Computed values

free-standing (011) slab of polar orthorhombic (Pca21) ZrO2 with 8 cation layers, polar c axis, coverage of 3 HF per 38 Å² on each face by r2SCAN+rVV10 (remark: not checked against measurements; sensitive to the arrangement of H; the k-mesh can miss a band edge) -> electron affinity of the P+ face measured from the bulk EC 2.58 eV, electron affinity χ of the negatively poled surface, referenced to the bulk conduction band minimum 3.94 eV